Calculated properties

Crystal & System & Method & Remark & Result \\
\hline
HNMe2 adsorbed on hydroxylated MgO(111), with 13.1 bridging OH per nm² & coverage 1.09 per nm², intact & RPBE-D3//r²SCAN+rVV10 & not checked against measurements & energy of adsorption, negative when adsorption is favorable -0.55 eV \\
RuCl4 on Ru(0001) with 4.9 preadsorbed C2H5 per nm² & surface cell area 1.02 nm² & optB88-vdW//rev-vdW-DF2 & the same calculation in rev-vdW-DF2 missed its lab check on clean surfaces; the layer rearranges into a higher form than its reference, and a lower one may exist; the layer has a lower arrangement that the search missed; the search may have missed a lower arrangement of the layer & E$_{ad}$ (negative = bound) -4.26 eV \\